First-principles data

tetragonal NaCd2AlS4 (No. 121) by r2SCAN shifted to the HSE06 gap → refractive index at long wavelengths 2.13, electronic permittivity 4.53, refractive index at 589 nm 2.22, birefringence at long wavelengths 0.027, birefringence at 589 nm 0.024, Abbe number 16
CaMgVF6 (P-31c) by r2SCAN+U shifted to the HSE06 gap → refractive index at long wavelengths 1.45, electronic permittivity 2.10, refractive index at 589 nm 1.46, birefringence at long wavelengths 0.008, birefringence at 589 nm 0.008, Abbe number 85
monoclinic RbNaRuO3 (No. 15) by r2SCAN shifted to the HSE06 gap → refractive index at long wavelengths 2.07, electronic permittivity 4.28, refractive index at 589 nm 2.22, birefringence at long wavelengths 0.398, birefringence at 589 nm 0.574, onset of direct absorption at 1 per μm 2.48 eV
C15H19NO5 (P-1) by r2SCAN+rVV10 shifted to the HSE06 gap → refractive index at long wavelengths 1.70, electronic permittivity 2.88, refractive index at 589 nm 1.73, birefringence at long wavelengths 0.258, birefringence at 589 nm 0.303, Abbe number 23
monoclinic ZnRhF5 (No. 15) by r2SCAN shifted to the HSE06 gap → refractive index at long wavelengths 1.70, electronic permittivity 2.90, refractive index at 589 nm 1.74, birefringence at long wavelengths 0.033, birefringence at 589 nm 0.048, Abbe number 26
orthorhombic LuAlO3 (No. 74) by r2SCAN shifted to the HSE06 gap → refractive index at long wavelengths 1.93, electronic permittivity 3.73, refractive index at 589 nm 1.95, birefringence at long wavelengths 0.051, birefringence at 589 nm 0.053, Abbe number 62 [observed: LuAlO3 (Pnma): refractive index = 1.94 (298 K, Ce-activated)]
monoclinic RbSrTaS4 (No. 11) by r2SCAN+rVV10 shifted to the HSE06 gap → refractive index at long wavelengths 2.13, electronic permittivity 4.52, refractive index at 589 nm 2.23, birefringence at long wavelengths 0.060, birefringence at 589 nm 0.073, Abbe number 14
monoclinic Sr2TiSnO6 (No. 12) by r2SCAN shifted to the HSE06 gap → refractive index at long wavelengths 2.04, electronic permittivity 4.15, refractive index at 589 nm 2.09, birefringence at long wavelengths 0.013, birefringence at 589 nm 0.013, Abbe number 29